crystal & system & method & remark & reaction energy (each species adsorbed separately) [eV] \\
\hline
the reaction IrCp(CO)2* → Ir(cyclo[CCHCHCHCH])(CO)2* + H* on Ir(100) & - & r2SCAN+rVV10//rev-vdW-DF2 & this method puts whole depositions too far uphill; an adsorbate's ring lies on the surface, and has nearly left its metal & -0.71 \\
reaction CH$_{4}$* → CH$_{3}$* + H* on Rh(211) precovered with 7.5 CH$_{3}$ per nm² & 1.07 nm² surface supercell & rev-vdW-DF2 & not checked against measurements & 0.92 \\